## tetragonal ordered Hf0.2Zr0.8Zn (P4/mmm, #123)
PET-OMat-S (machine-learned potential) results
frequency of the lowest Γ-point optical mode (negative values denote imaginary frequencies): 53.92 cm^-1

## triclinic C8H10ClN3O (P-1, #2), at a pressure of 1 GPa
r2SCAN+D3(BJ) results
frequency of the lowest Γ-point optical mode (negative values denote imaginary frequencies): 51.90 cm^-1

## orthorhombic HfWTi2Si4 (Pmm2, #25)
GGA-PBEsol results
frequency of the lowest Γ-point optical mode (negative values denote imaginary frequencies): 78.39 cm^-1

## rhombohedral S (R-3, #148), at a pressure of 0.5 GPa
DFT-LDA results
frequency of the lowest Γ-point optical mode (negative values denote imaginary frequencies): 144.6 cm^-1

## tetragonal Co2NbGe2 (I4/mmm, #139)
PET-OMat-S (machine-learned potential) results
frequency of the lowest Γ-point optical mode (negative values denote imaginary frequencies): 116.6 cm^-1

## orthorhombic TaW3Ir2 (Cmmm, #65)
MACE-MPA-0 (machine-learned potential) results
frequency of the lowest Γ-point optical mode (negative values denote imaginary frequencies): 41.94 cm^-1

## tetragonal VTa2Si2 (P4/mbm, #127)
MACE-MPA-0 (machine-learned potential) results
frequency of the lowest Γ-point optical mode (negative values denote imaginary frequencies): 75.19 cm^-1

## tetragonal ordered NiIr2Ga0.5Al0.5 (P4/mmm, #123)
r2SCAN+rVV10 results
remark: doubtful
frequency of the lowest Γ-point optical mode (negative values denote imaginary frequencies): 78.11 cm^-1

## orthorhombic TiTe3Se (Ama2, #40)
HSE results
frequency of the lowest Γ-point optical mode (negative values denote imaginary frequencies): 57.40 cm^-1

## trigonal Cs2RuF6 (P-3m1, #164)
SevenNet-l3i5 (machine-learned potential) results
frequency of the lowest Γ-point optical mode (negative values denote imaginary frequencies): 43.22 cm^-1

## hexagonal NaBeAs (P63/mmc, #194), +2% (10-10) biaxial strain
r²SCAN results
frequency of the lowest Γ-point optical mode (negative values denote imaginary frequencies): 61.78 cm^-1
mean clamped-ion dielectric constant: 7.034
long-wavelength index of refraction (isotropic average): 2.652

## PdCu4Ni2 (P-1)
EAM (force field) results
frequency of the lowest Γ-point optical mode (negative values denote imaginary frequencies): 124.4 cm^-1

## TiW2Al2 (P4/mbm)
HSE12 results
frequency of the lowest Γ-point optical mode (negative values denote imaginary frequencies): 74.78 cm^-1

## hexagonal FeSn8 (P-62m, #189)
PET-OMat-S (machine-learned potential) results
frequency of the lowest Γ-point optical mode (negative values denote imaginary frequencies): 33.92 cm^-1

## orthorhombic Rh6ZnPt (Cmmm, #65)
MACE-MPA-0 (machine-learned potential) results
frequency of the lowest Γ-point optical mode (negative values denote imaginary frequencies): 97.78 cm^-1

## tetragonal HfV2N (P4/nmm, #129)
r²SCAN results
frequency of the lowest Γ-point optical mode (negative values denote imaginary frequencies): 80.61 cm^-1

## tetragonal urea (CH4N2O), at a pressure of 6 GPa
CHGNet 0.3.0+D3(BJ) (machine-learned potential) results
frequency of the lowest Γ-point optical mode (negative values denote imaginary frequencies): -96.35 cm^-1

## hexagonal InSeBr (P63mc, #186)
DFT-LDA results
frequency of the lowest Γ-point optical mode (negative values denote imaginary frequencies): 21.35 cm^-1

## B3Al5Sb7As (R3m)
PET-MAD-S 1.6+D3(BJ) (machine-learned potential) results
frequency of the lowest Γ-point optical mode (negative values denote imaginary frequencies): 29.55 cm^-1

## monoclinic ordered W0.5Mo0.5CrC (Pm, #6)
GGA-PBEsol results
frequency of the lowest Γ-point optical mode (negative values denote imaginary frequencies): 152.4 cm^-1

## Sn4HgSeTe4 (I4mm)
PET-OMAD-S (machine-learned potential) results
frequency of the lowest Γ-point optical mode (negative values denote imaginary frequencies): -48.74 cm^-1

## monoclinic AsSeCl (P21/m, #11)
MACE-MPA-0+D3(BJ) (machine-learned potential) results
frequency of the lowest Γ-point optical mode (negative values denote imaginary frequencies): 52.52 cm^-1

## Ag8Sn (I4/mmm)
GGA-PBEsol results
frequency of the lowest Γ-point optical mode (negative values denote imaginary frequencies): 83.96 cm^-1

## monoclinic C12H20CoN2O12 (C2/m, #12), at a pressure of 2 GPa
r2SCAN+rVV10 results
frequency of the lowest Γ-point optical mode (negative values denote imaginary frequencies): -786.2 cm^-1

## Ti2FeRuCo2Al2 (P-4m2)
GGA-PBEsol results
frequency of the lowest Γ-point optical mode (negative values denote imaginary frequencies): 191.8 cm^-1

## Pt2ZrTeSe5 (Cm)
MACE-MPA-0 (machine-learned potential) results
frequency of the lowest Γ-point optical mode (negative values denote imaginary frequencies): 23.62 cm^-1

## rhombohedral TiWS3Se (R3m, #160)
rVV10 results
frequency of the lowest Γ-point optical mode (negative values denote imaginary frequencies): 27.36 cm^-1

## orthorhombic Hf2InSi2 (Immm, #71)
PET-OMat-S (machine-learned potential) results
frequency of the lowest Γ-point optical mode (negative values denote imaginary frequencies): 60.29 cm^-1

## SrPd2CdAl (I-4m2)
GGA-PBEsol results
frequency of the lowest Γ-point optical mode (negative values denote imaginary frequencies): 77.41 cm^-1

## orthorhombic LaEuAg2Cu2Ge4 (C222, #21)
r²SCAN results
frequency of the lowest Γ-point optical mode (negative values denote imaginary frequencies): 56.98 cm^-1

## tetragonal ordered MgGe0.5Si0.5N2 (I-4, #82)
PET-OMAD-S (machine-learned potential) results
frequency of the lowest Γ-point optical mode (negative values denote imaginary frequencies): 260.5 cm^-1

## Co2Pd7 (P-31m)
EAM (force field) results
frequency of the lowest Γ-point optical mode (negative values denote imaginary frequencies): 78.40 cm^-1